Calculations on HfZr2CN2 in Cmcm with PBE yield a ΔE_mix vs. I4/mmm Zr3CN2 and I4/mmm Hf3CN2 of 5.791 meV per atom.